DFT results

We ran r2SCAN on PBEsol geometries on random substitution of aluminum by scandium in ScAl in Pm-3m (6.1 per 100 lattice sites, or 12% of the Al sites, begun with parallel moments) (remark: this functional tends to overestimate metals' moments; relaxed without spin) and found that its site-averaged absolute magnetic moment is 0.06 μB and its largest local magnetic moment magnitude is 0.59 μB.